First-principles data

| formula | symmetry | case | functional | remark | result |
|---|---|---|---|---|---|
| BaBeF4 | Pnma | (210) surface, ending in F over F and BaBeF, from the bulk band edges | HSE06 | - | electron affinity χ 0.54 eV |
| Ti2WO6 | P-31m | (10-10) surface, ending in TiO2 over WO2 | r2SCAN | - | Ti surface-atom displacement along the outward normal, referenced to the slab center -0.20 angstrom; O surface-atom displacement along the outward normal, referenced to the slab center -0.03 angstrom |
| BaNbO3 | P63/mmc | (10-11) surface plane, outermost layer BaO3, subsurface BaO, from the bulk band edges | HSE06 | - | ionization potential 2.87 eV |
| LiLa4NiO8 | Cmmm | (110) surface, ending in half a plane of Li over La | r2SCAN+U | - | scalar surface stress ½ Tr f (positive if tensile) 0.6 N/m |
| LiCaP3O9 | P-1 | neutral Li vacancy, Li-rich | r2SCAN | - | defect formation enthalpy ΔHf 6.56 eV |
| ε-bismuth(III) oxide | - | Li interstitial defect | r2SCAN with HSE06 band edges | - | ε(+1/0) − Ev 3.26 eV; Ec − ε(+1/0) 0.01 eV |
| sinoite (disilicon dinitride oxide) | - | Si monovacancy, at the chemical potential limit most favorable to the defect | r2SCAN with HSE06 band edges | further charges may be stable | midgap formation energy 9.02 eV |
| Na3As-type lithium phosphide | - | substitutional Se impurity at the P site, at the chemical potential limit most favorable to the defect | r2SCAN with HSE06 band edges | - | midgap formation energy -0.43 eV |